MoTaSi2 in Pmm2, No. 25
functional: LDA
average volume per atom: 15 Å³ per atom

AlGa2In2Sb5 in Imm2, No. 44
functional: r²SCAN
a: 4.459 Å
b lattice parameter: 22.30 Å
c-axis length: 6.310 Å
volumetric mass density: 5.319 g cm⁻³
mean distance to the closest neighbouring atom: 2.695 Å